Computed values

crystal & system & functional & remark & initial-state contribution to the Ga 1s binding energy shift from the average over Ga atoms in the defect-free film [eV] & initial-state gallium 1s core-electron binding energy minus that of the same atom without the defect [eV] \\
\hline
a-In-Ga-O (cation ratio In:Ga = 1:2) & Ga atom (bonded to 5 O; to 6 O without the defect; 2.01 Å from the defect) at an O vacancy (charge +2; the missing O was bonded to 2 In and 1 Ga; nearest metals Ga at 2.0 Å, In at 2.1 Å, In at 2.5 Å, In at 3.0 Å and In at 3.2 Å) & DFT-r2SCAN & not checked against measurements; a learned potential made the glass; without the cell's charged background, about 0.2 eV higher per unit of positive charge; with the core hole its sign may differ & 0.17 & 0.45 \\
amorphous In-Ga oxide (In:Ga = 1:5) & Ga atom (bonded to 4 O; 3.78 Å from the defect) at an O vacancy (charge 0; the missing O was bonded to 1 In and 2 Ga; nearest metals Ga at 1.5 Å, In at 1.8 Å, Ga at 2.3 Å, Ga at 3.2 Å and Ga at 3.4 Å) & DFT-r2SCAN & not checked against measurements; a learned potential made the glass; with the core hole its sign may differ & -0.02 & 0.16 \\